Calculated properties

clean Mo(110), surface Mo atom (bonded to 10 Mo, and to F of the adsorbate; level with the adsorbate-free surface's top heavy atom; one of 2 alike) beside intact adsorbed hexafluorobutadiene, surface coverage 0.89 nm⁻² by r²SCAN on r²SCAN+rVV10 geometries (remark: at best metastable, as a reacted form is lower) -> ground-state partial charge on Mo from Bader analysis 0.12 e, Bader charge of Mo with the core hole (hole charge included) -0.30 e, range (max − min) of Mo 3d5/2 shifts over like atoms in the initial-state approximation 0.13 eV